a free-standing (011) film of 8 cation layers cut from polar orthorhombic (Pca21) ZrO2, polar axis c, with 4 H2O taken up on each face per 38 Å² cell
functional: LDA on r2SCAN+rVV10 geometries
remark: the same calculation in r2SCAN+rVV10 missed its lab check; includes the effect of the field from its faces' net charge; rough, as the bare film leaves this phase
integral adsorption energy per H2O, starting from the uncovered film (negative for exothermic uptake): -1.342 eV